Simulation summary

Task: estimate the DFT (r2SCAN) result for rutile GeO₂ (P42/mnm) doped with Ta on 4.17% of the Ge sites (1.5×10²¹ cm⁻³) (periodic charge-neutral doping, pristine r2SCAN lattice constants, SOC not included) (remark: the same calculation in HSE06 missed its lab check; dopant states pin the Fermi level, so the carrier count is an estimate).
Answer: optical effective mass along c (undoped host with as many electrons in rigid bands) 0.275 m_e and optical effective mass perpendicular to c (undoped host with as many electrons in rigid bands) 0.348 m_e

Task: estimate the r²SCAN+rVV10 result for a gain peak (mostly the symmetric N-H stretch of weakly hydrogen-bonded NH2 bonded to Ga) in the infrared difference spectrum (after less before, reacting groups only, field normal to the surface, 20 cm-1 line width) of the step N-H* + HfCl4 → N-HfCl3* + HCl on (101̄0) face of GaN whose topmost Ga atoms each carry one NH₂ and whose topmost N atoms each carry one H (1.0 nm² supercell) (remark: the product may have lower forms).
Answer: harmonic wavenumber 3448 cm-1

Q: What does ωB97M-V//ωB97X-D3(BJ) give for the ligand-exchange channel of the gas-phase Ta(CH₃)₃Cl₂ + SiH₃N(CH₃)₂ reaction leading to Ta(N(CH₃)₂)(CH₃)₃Cl + SiH₃Cl (remark: not checked against measurements)?
A: The activation enthalpy at 298 K (from separated reactants, singlet path) is 65.1 kJ/mol.

Task: estimate the hybrid DFT (HSE06) result for substitutional N on the O site complexed with substitutional C on the O site in m-ZrO₂ (charge +2, spin 1/2, on the O site with 3 Zr at a mean 2.09 Å and the O site with 3 Zr at a mean 2.09 Å, about C1 symmetry, nucleus: Zr with 5 O at 2.06 to 2.18 Å, 1 N at 2.28 Å and 1 C at 2.29 Å, 2.29 Å from the atom with the most spin) (remark: hardly checked against measurements for such a metal; the orbital term is left out, and may be large; the isotropic part lacks core polarization).
Answer: axial ⁹¹Zr hyperfine coupling b (A∥ = a + 2b) -16.6 MHz

Q: What does DD-RSH-CAM give for substitutional Sn on the Cd site in zincblende CdTe (remark: a further charge may be stable)?
A: The highest stable charge is 2 e and the lowest stable charge is 0.00 e.

Q: What does DD-PBE0 on HSE06 geometries give for W on Hf's site next to Zr on Hf's site in monoclinic HfO2 (P21/c) (charge +1, spin 1/2, about C1 symmetry, nucleus: O with 1 W at 2.09 Å and 3 Hf at 2.19 to 2.31 Å, 2.09 Å from the atom with the most spin)?
A: The isotropic ¹⁷O hyperfine coupling a is 0.24 MHz, the axial ¹⁷O hyperfine coupling b (A∥ = a + 2b) is -5.75 MHz, the quadrupole coupling eQVzz/h of ¹⁷O is -2.73 MHz and the net spin on the atom (in its Voronoi cell) is 0.041 electrons.

Q: What does LC-ωPBE-D3(BJ)/SMD//B3LYP-D4 give for the aqueous cleavage of the Ge-Ge bond of GeH3-GeH3 (a cluster model of germanium) by HF with H3O⁺ (with 3 extra waters treated explicitly, 1 mol L⁻¹ preassembled etchant, direct pathway involving no adduct) (remark: this method missed its lab check)?
A: The Gibbs energy of the reactant complex relative to the separated reactants (25 °C) is 29.0 kJ/mol and the Gibbs energy of the product complex relative to the separated reactants (25 °C) is 21.3 kJ/mol.

Task: estimate the hybrid DFT (HSE06) result for substitutional Al on the Ge site in hexagonal GeO₂ (net magnetization 1 μB (q = 0), 0 μB (q = -1)) (remark: the carrier moves to other atoms on the way, and a lower barrier may exist; such barriers missed their lab check, and real ones can be far lower).
Answer: classical capture barrier from the configuration-coordinate curves (hole capture at charge -1) 0.29 eV and Marcus capture barrier (hole capture at charge -1) 0.04 eV

Task: estimate the BEEF-vdW on rev-vdW-DF2 geometries result for an ordered monolayer of the sulfonic acid C18H38O3S (R-SO3H → RSO3* + ½ H2, R = octadecyl) on pristine Ag(111) (remark: this kind of calculation missed its lab check).
Answer: packing density with the lowest energy per molecule (out of 3.47, 3.97 and 4.63) 3.47 molecules/nm²

Task: estimate the PBEsol on HSE06 geometries result for Co on Ge's site in diamond-cubic Ge (Fd-3m) (at the measured lattice, charge 0, spin 1/2, about C3v symmetry, nucleus: Ge with 4 Ge at 2.45 Å, 6.18 Å from the atom with the most spin, mean of 3 alike) (remark: another electronic state than HSE06's; may be spin-contaminated).
Answer: net spin on the atom (in its Voronoi cell) 0.011 electrons

Q: What does r²SCAN molecular dynamics give for one impact of a neutral 50 eV Ar atom on single-layer MoS₂ (incidence angle 75° from the surface normal, impact parameters 1.74 and 1.81 Å to two top-layer S atoms, slab at 0 K, at peak force on the projectile) (remark: one trajectory, not a mean)?
A: The force on the projectile is 10.7 eV/Å, the distance from the projectile to the nearest S atom is 2.02 Å, the depth of the projectile (below the host's highest atom, negative above it) is -1.91 Å and the kinetic energy of the projectile is 45.45 eV.

Q: What does r²SCAN+rVV10 give for an isolated Co adatom on Co(0001) with 0.25 ML of Ga substituted into the surface layer (remark: not checked against measurements; the added element's arrangement is assumed)?
A: The hopping diffusion barrier in the easiest direction is 0.506 eV.

Q: What does hybrid DFT (HSE06) give for substitutional Sn on the S site in zincblende ZnS?
A: The emission width at 300 K (electron capture at charge +1) is 0.41 eV.

Task: estimate the r²SCAN molecular dynamics result for the recoil ejection of O from the surface of bare wurtzite ZnO(10-10) (kick 50° from the outward normal at a random open azimuth to the O atom, which has 3 O-Zn bonds to the surface and is outermost, 1.34 nm² cell at 0 K, one trajectory after a recoil of 9.661 eV) (remark: may be off, as the trajectory didn't conserve energy well).
Answer: force pulling the O back (at 7.75 fs) 0.57 eV/Å, force pulling the O back (at 15.37 fs) 3.12 eV/Å, force pulling the O back (at 25.42 fs) 1.50 eV/Å, force pulling the O back (at 36.67 fs) 1.23 eV/Å, force pulling the O back (at 52.91 fs) 0.72 eV/Å and force pulling the O back (at 74.55 fs) 0.20 eV/Å

Q: What does RPBE give for Mo-for-Al substitution at the CSL interface of Al₃Sc(111) and WC-type TaN(0001) (N-terminated) (A = 0.87 nm² per solute, coincidence lattice of 1:4 surface meshes, azimuthal rotation 0°, TaN strained by -1.6% and -1.6%) (remark: not checked against measurements; an idealized interface, with no sites tried inside the TaN; a lower, rearranged form isn't counted)?
A: The segregation energy from a substitutional site in bulk Al3Sc (negative if bound) (most stable site) is -0.20 eV.

Q: What does r²SCAN on HSE06 geometries give for substitutional Y on the Al site complexed with substitutional B on the Al site in w-AlN (charge +1, spin 1/2, about Cs symmetry, nucleus: N with 1 B at 1.46 Å, 2 Al at 1.91 to 1.92 Å and 1 Y at 2.22 Å, 3.31 Å from the atom with the most spin) (remark: in a test radical the isotropic part was over 25% off the all-electron value)?
A: The isotropic ¹⁴N hyperfine coupling a is 1.37 MHz and the axial ¹⁴N hyperfine coupling b (A∥ = a + 2b) is 1.35 MHz.

Task: estimate the hybrid DFT (HSE06) result for substitutional Sr on the Hf site complexed with substitutional La on the Zr site in hafnium zirconium oxide (HfZrO₄) (#7) (polar orthorhombic phase, Hf and Zr in alternate (001) planes, charge 0, spin 1/2, about C1 symmetry, nucleus: Hf with 7 O at 2.06 to 2.23 Å, 3.19 Å from the atom with the most spin) (remark: the defect's images may have set the spin's place; the isotropic part lacks core polarization).
Answer: isotropic ¹⁷⁷Hf hyperfine coupling a -9.79 MHz and axial ¹⁷⁷Hf hyperfine coupling b (A∥ = a + 2b) -0.41 MHz

Task: estimate the rev-vdW-DF2 result for SiH₃CH₃ on Si-terminated TaSi₂(101̄2) with a preadsorbed N(CH₃)₂ density of 3.9 × 10¹⁴ cm⁻² (1.53 nm² surface supercell) (remark: an adsorbed state may be short-lived).
Answer: net Bader charge on the adsorbate 0.00 e, work function change on adsorption -0.05 eV and highest harmonic wavenumber of the adsorbate 3026 cm-1

Task: estimate the hybrid DFT (HSE06) result for interstitial Ga complexed with substitutional C on the O site in beta-Ga₂O₃ (ground-state configuration in each charge state) (remark: not checked against measurements).
Answer: change in formation energy at a hydrostatic volume change of -1.5% (charge +1, Fermi level at the valence band top) 368 meV, change in formation energy at a hydrostatic volume change of +1.5% (charge +1, Fermi level at the valence band top) -356 meV, change in formation energy at -2% biaxial strain in the (001) plane (charge +1, Fermi level at the valence band top) 601 meV, change in formation energy at +2% biaxial strain in the (001) plane (charge +1, Fermi level at the valence band top) -508 meV, change in formation energy at -1% strain under uniaxial stress along [100] (charge +1, Fermi level at the valence band top) 134 meV and change in formation energy at +1% strain under uniaxial stress along [100] (charge +1, Fermi level at the valence band top) -138 meV

Q: What does ωB97M-V/SMD//B3LYP-D4 give for the fourth transition state in the aqueous cleavage of the Si-N bond of Si(NHSiH3)(NH2)2-NH2 (a cluster model of silicon nitride) by HF with H3PO4 (3 further explicit waters, etchant at 1 mol/L, its parts already together, associative path; at this point: Si-O breaks and H transfer)?
A: The Si-N Wiberg bond order (bond to the leaving group) is 0.50, the intrinsic atomic orbital charge on the central Si is 1.75 e and the intrinsic atomic orbital charge on the leaving N is -0.75 e.

Task: estimate the transition-state theory on RPBE with r²SCAN+rVV10's prefactor result for one Pd atom adsorbed on bare NiSi(010) (Pnma, b < a and b < c) (remark: the same calculation in r2SCAN+rVV10 missed its lab check on barriers; the thin slab distorts; the surface is metastable, as it has a lower form).
Answer: rate per path of hopping in the second easiest direction (25 °C) 4.7e-13 s⁻¹, rate per path of hopping in the second easiest direction (100 °C) 5e-08 s⁻¹, rate per path of hopping in the second easiest direction (250 °C) 0.026 s⁻¹ and rate per path of hopping in the second easiest direction (400 °C) 39 s⁻¹

Q: What does RPBE give for interfacial Mn in the Ru(0001)/bcc-Ta(110) coincidence-lattice supercell (area per solute 0.76 nm², surface cell ratio 6:5, relative rotation 19.5°, residual Ta strain 0.2% / -1.8%) (remark: not checked against measurements; an idealized interface, with no sites tried inside the Ta)?
A: The segregation energy from a substitutional site in bulk Ru (negative if bound) (most stable site) is -0.11 eV.

Q: What does r²SCAN+rVV10//rev-vdW-DF2 give for HCOOH(a) → HCO(a) + OH(a) on Mo(110) precovered with 2.9 × 10¹⁴ (CH₃)₃CN/cm² (1.75 nm² surface supercell) (remark: not checked against measurements)?
A: The reaction energy (each species adsorbed separately) is -1.49 eV.

Task: estimate the DFT (r2SCAN) result for C on Si's site next to C on Si's site in 3C-SiC (F-43m) (3C polytype, charge +1, Cs symmetry, local vibrational mode: the 3rd highest of 5, mostly of atoms other than the defect's C and C, in a phonon gap) (remark: its lab check passed, but had no case like this).
Answer: harmonic wavenumber 699 cm-1 and harmonic wavenumber (¹³C in place of ¹²C at both of the defect's C) 698 cm-1